DFT results

According to r2SCAN-D4//ωB97X-D3(BJ), the gas-phase ion-pair formation e⁻ + BCl3(NCMe) → BCl2(NCMe)⁺ + Cl⁻ + e⁻ (NCMe: acetonitrile) (remark: not checked against measurements) has an E_th (thermochemical, 0 K) of 6.39 eV.